PET-OMat-S (machine-learned potential) run on CaMg₂PAs (P3m1) finished: VRH shear modulus G = 37.69 GPa, Young's modulus (Voigt–Reuss–Hill average) = 91.07 GPa, elastic stiffness c11 = 106.6 GPa, elastic stiffness c12 = 34.32 GPa, elastic stiffness c13 = 25.49 GPa, elastic stiffness c33 = 87.86 GPa
DFT-PBEsol run on ordered Hf₀.₅Zr₀.₅MoSi (Cm) finished: DOS within ~0.2 eV of EF = 0.579 states/eV per atom, VRH shear modulus G = 105.5 GPa, Young's modulus (Voigt–Reuss–Hill average) = 266.9 GPa, Drude ħω_p (rms average over x, y and z) = 2.276 eV, ⟨ρλ⟩ (orientational average) = 29.89 10⁻¹⁶ Ω m², νH = 0.265
DFT-PBEsol run on CaTi₂N₃ (Immm) finished: bulk modulus = 181 GPa
DFT-HSE06 run on MgTiPd₂ (Fm3̄m) finished: lowest zone-center optical phonon frequency (negative if imaginary) = 96.37 cm⁻¹